AlSc2N3 in Immm, No. 71, (0 0 1) face, slab thickness = 18.3 Å
functional: DFT-LDA
electron affinity: 3.13 eV

CdI2-type hafnium disulfide, atomically thin sheet, 2L
functional: optB88-vdW
electron affinity: 5.39 eV

LiAgCl2 in R3m, (11-20) surface, 6.0 Å film
functional: HSE06 hybrid DFT
electron affinity: 3.08 eV

Al2InAs3 in P3m1, No. 156, (11-20) face, slab thickness = 8.3 Å
functional: HSE06@PBE
electron affinity: 3.77 eV

BiNbLi2O6 in R-3, No. 148, (11-20) face, slab thickness = 7.8 Å
functional: HSE06@PBE
electron affinity: 5.80 eV

W3MoS8 in Cm, sheet, 1 layer
functional: PBE+D3(BJ)
electron affinity: 3.88 eV

Al2CS in R3m, No. 160, (11-20) face, slab thickness = 13.8 Å
functional: GGA-PBE
electron affinity: 3.86 eV

α-cristobalite germania in P41212, No. 92, (0 0 1) face, slab thickness = 7.3 Å
functional: revPBE
electron affinity: 5.40 eV